We ran r2SCAN+U on NiCr₃(SO₄)₆ in R3, rhombohedral and found that its mean Ni on-site force constant is 187 N/m, its mean Cr on-site force constant is 363 N/m, its mean S on-site force constant is 1125 N/m and its mean O on-site force constant is 366 N/m. When lanthanum oxyorthosilicate in C2/c, monoclinic is calculated with DFT (r2SCAN), the mean La on-site force constant is 199 N/m, the mean Si on-site force constant is 718 N/m and the mean O on-site force constant is 227 N/m. We ran r2SCAN+rVV10 on GePS in Pnna, orthorhombic and found that its mean Ge on-site force constant is 236 N/m, its mean P on-site force constant is 177 N/m and its mean S on-site force constant is 152 N/m. When GdWO4Cl in C2/m is calculated with DFT (r2SCAN), the mean Gd on-site force constant is 182 N/m, the mean W on-site force constant is 1063 N/m, the mean O on-site force constant is 277 N/m and the mean Cl on-site force constant is 64 N/m. We ran DFT (r2SCAN) on CuInZrSe₃ in Cmcm, orthorhombic and found that its mean Cu on-site force constant is 72 N/m, its mean In on-site force constant is 15 N/m, its mean Zr on-site force constant is 116 N/m and its mean Se on-site force constant is 104 N/m. When La2CuZnAs2O2 in P-4m2 is calculated with DFT (r2SCAN), the mean La on-site force constant is 174 N/m, the mean Cu on-site force constant is 51 N/m, the mean Zn on-site force constant is 79 N/m, the mean As on-site force constant is 109 N/m and the mean O on-site force constant is 137 N/m. When CdC2H3PO3·H2O in Pmn21 is calculated with r2SCAN+rVV10, the mean Cd on-site force constant is 147 N/m, the mean H on-site force constant is 242 N/m, the mean C on-site force constant is 776 N/m, the mean P on-site force constant is 925 N/m and the mean O on-site force constant is 382 N/m. When B2 IrAl in Pm-3m, cubic is calculated with DFT (r2SCAN), the mean Ir on-site force constant is 242 N/m and the mean Al on-site force constant is 172 N/m. We ran DFT (r2SCAN) on copper germanium sulfide in Imm2, orthorhombic and found that its mean Cu on-site force constant is 69 N/m, its mean Ge on-site force constant is 201 N/m and its mean S on-site force constant is 151 N/m. When GaAl₃O₆ in R-3, rhombohedral is calculated with DFT (r2SCAN), the mean Ga on-site force constant is 326 N/m, the mean Al on-site force constant is 328 N/m and the mean O on-site force constant is 288 N/m. When Ba₂ZnS₃ in Pnma, orthorhombic is calculated with r2SCAN+rVV10, the mean Ba on-site force constant is 81 N/m, the mean Zn on-site force constant is 91 N/m and the mean S on-site force constant is 90 N/m. We ran DFT (r2SCAN) on Sr₂ZnPN in P2₁/m, monoclinic and found that its mean Sr on-site force constant is 92 N/m, its mean Zn on-site force constant is 145 N/m, its mean P on-site force constant is 101 N/m and its mean N on-site force constant is 141 N/m. We ran r2SCAN+rVV10 on chromium germanium telluride in R-3, rhombohedral and found that its mean Cr on-site force constant is 129 N/m, its mean Ge on-site force constant is 187 N/m and its mean Te on-site force constant is 104 N/m. We ran r2SCAN+rVV10 on Rb₆CaI₈ in R-3, rhombohedral and found that its mean Rb on-site force constant is 24 N/m, its mean Ca on-site force constant is 63 N/m and its mean I on-site force constant is 31 N/m. We ran DFT (r2SCAN) on Y2WO6 in P42/mnm and found that its mean Y on-site force constant is 221 N/m, its mean W on-site force constant is 573 N/m and its mean O on-site force constant is 206 N/m. We ran DFT (r2SCAN) on YAgOTe in P4/nmm, tetragonal and found that its mean Ag on-site force constant is 55 N/m, its mean Y on-site force constant is 166 N/m, its mean O on-site force constant is 155 N/m and its mean Te on-site force constant is 81 N/m. We ran r2SCAN+rVV10 on C₂H₁₀Li₂N₂O₈S₂ in C2/c, monoclinic and found that its mean Li on-site force constant is 83 N/m, its mean C on-site force constant is 848 N/m, its mean O on-site force constant is 360 N/m, its mean N on-site force constant is 985 N/m, its mean H on-site force constant is 248 N/m and its mean S on-site force constant is 1245 N/m. We ran DFT (r2SCAN) on TiAuIn in F-43m, cubic and found that its mean Ti on-site force constant is 124 N/m, its mean Au on-site force constant is 172 N/m and its mean In on-site force constant is 140 N/m. When Pd₅ZnSe in P4/mmm, tetragonal is calculated with DFT (r2SCAN), the mean Pd on-site force constant is 129 N/m, the mean Zn on-site force constant is 70 N/m and the mean Se on-site force constant is 132 N/m. When Ba₅B₄TeO₁₄ in P4/mnc, tetragonal is calculated with DFT (r2SCAN), the mean Ba on-site force constant is 106 N/m, the mean B on-site force constant is 600 N/m, the mean Te on-site force constant is 710 N/m and the mean O on-site force constant is 280 N/m. When iridium tetrafluoride in Fdd2, orthorhombic is calculated with DFT (r2SCAN), the mean Ir on-site force constant is 733 N/m and the mean F on-site force constant is 177 N/m. We ran DFT (r2SCAN) on BiMnS₂Cl in Pnma, orthorhombic and found that its mean Bi on-site force constant is 113 N/m, its mean Mn on-site force constant is 66 N/m, its mean S on-site force constant is 107 N/m and its mean Cl on-site force constant is 47 N/m. When Co₂PtS₄ in Fd-3m, cubic is calculated with DFT (r2SCAN), the mean Co on-site force constant is 200 N/m, the mean Pt on-site force constant is 159 N/m and the mean S on-site force constant is 184 N/m. When CaCoSi₄O₁₀ in Ccce, orthorhombic is calculated with r2SCAN+U, the mean Ca on-site force constant is 116 N/m, the mean Co on-site force constant is 206 N/m, the mean Si on-site force constant is 771 N/m and the mean O on-site force constant is 365 N/m.